First-principles data

Task: estimate the EAM (force field) result for Al5 Cu1 (101) (space group P4/mmm) (film thickness 10.9 Å).
Answer: surface energy 1.18 J/m²

Q: What does r2SCAN+rVV10 give for Mn1 Sb1 Ti1 (001) (space group Pnma) (film thickness 11.7 Å) (remark: doubtful: the run may have ended in a false, metastable or unconverged electronic or spin state)?
A: The net moment is 1.32 μB per atom.

Task: estimate the optPBE-vdW result for V2Rh3Pt (space group Cmmm).
Answer: density of states within about 0.4 eV of the Fermi level 1.017 states/eV per atom

Task: estimate the PBEsol result for an Au dopant on a Ni site (Au_{Ni}) in Fe1 Mn1 Ni2 Pt2 (space group P1) (1 in every 8 substituted).
Answer: density of states within about 0.4 eV of the Fermi level 1.273 states/eV per atom, spin polarisation near the Fermi level -0.38 %, net spin moment of the cell 0.306 μB and largest spin moment on one atom 3.151 μB

Task: estimate the HSE06 result for SrCaAu2Zn2 (space group P-3m1).
Answer: density of states within about 0.2 eV of the Fermi level 0.461 states/eV per atom

Q: What does r2SCAN give for Hf2 N4 Nb1 Ti1 (11-20) (space group R3m) (film thickness 6.2 Å)?
A: The density of states within about 0.2 eV of the Fermi level is 0.396 states/eV per atom.

Q: What does PBEsol give for Al1 In2 Sb3 (001) (space group Pmmn) (film thickness 10.5 Å)?
A: The density of states within about 0.2 eV of the Fermi level is 0.375 states/eV per atom.

Q: What does r2SCAN+D3(BJ) give for an isolated sheet of Cl4 Li1 Tl1 (space group C2/m) (1 ML)?
A: The energy of formation is -1.28 eV per atom.

Task: estimate the r2SCAN result for the (100) surface of HfNiGe2 (space group Pmn21) (7.8 Å film).
Answer: density of states within about 0.2 eV of the Fermi level 0.522 states/eV per atom

Task: estimate the HSE06 result for H1 I1 O1 Sr1 (010) (space group Pnma) (film thickness 10.5 Å).
Answer: surface energy 0.42 J/m²

Q: What does PBEsol give for Cd1 Cu2 Se3 Si1 Te1 (space group Cm)?
A: The transverse speed of sound in a polycrystal is 2.080 km/s and the elastic Debye temperature is 243.4 K.

Task: estimate the rVV10 result for a Nb dopant on a Ta site (Nb_{Ta}) (next to 1 S and 5 Se) in S1 Se3 Ta1 W1 (space group Cm) (1 in every 4 substituted).
Answer: lattice constant a 26.48 Å, lattice constant b 3.392 Å, lattice constant c 5.878 Å, mean distance from the doped site to its 6 nearest neighbours 2.599 Å and change in volume per atom -0.016 %